formula; symmetry; functional; theoretical direct band gap [eV]
Zn4STe3; P3m1; PBEsol+D3(BJ); 0.448
tetragonal GaAl₂N₂P; I4̄m2, no. 119; HSE06 hybrid DFT; 1.177